Calculated properties

Co₃V₂O₈ (cobalt vanadium oxide) in Cmc2₁, no. 36 was studied in r2SCAN+U, where its Δa/a (%) per 1% ΔV/V equals 0.40, its percent change in lattice parameter b per 1% change in volume equals 0.30 and its axial strain εc (%) at a volume strain of 1% equals 0.30. Within r2SCAN+rVV10, AgMg₂AlTe₄ (silver magnesium aluminum telluride) in I4̄2m, no. 121 is found to have a Δa/a (%) per 1% ΔV/V of 0.33 and an axial strain εc (%) at a volume strain of 1% of 0.34. PtGe₂ (platinum germanide) in Pnnm, no. 58 was studied in r2SCAN meta-GGA, where its Δa/a (%) per 1% ΔV/V equals 0.14, its percent change in lattice parameter b per 1% change in volume equals 0.17 and its axial strain εc (%) at a volume strain of 1% equals 0.69. TiRuSi (titanium ruthenium silicide) in Pnma, no. 62 was studied in r2SCAN meta-GGA, where its Δa/a (%) per 1% ΔV/V equals 0.50, its percent change in lattice parameter b per 1% change in volume equals 0.40 and its axial strain εc (%) at a volume strain of 1% equals 0.10. Within r2SCAN+U, sarcopside-type Ni₃(PO₄)₂ in P2₁/c, no. 14 is found to have a Δa/a (%) per 1% ΔV/V of 0.41, a percent change in lattice parameter b per 1% change in volume of 0.25 and an axial strain εc (%) at a volume strain of 1% of 0.34. Within r2SCAN meta-GGA, ZnBe2Te3 in Cc is found to have a Δa/a (%) per 1% ΔV/V of 0.33, a percent change in lattice parameter b per 1% change in volume of 0.33 and an axial strain εc (%) at a volume strain of 1% of 0.34. Within r2SCAN meta-GGA, Bi2O2(SeO4) in Ccce is found to have a Δa/a (%) per 1% ΔV/V of 0.35, a percent change in lattice parameter b per 1% change in volume of 0.28 and an axial strain εc (%) at a volume strain of 1% of 0.37. Within r2SCAN+U, Mn₂Ti₃O₈ (manganese titanium oxide) in C2/m, no. 12 is found to have a Δa/a (%) per 1% ΔV/V of 0.35, a percent change in lattice parameter b per 1% change in volume of 0.25 and an axial strain εc (%) at a volume strain of 1% of 0.27.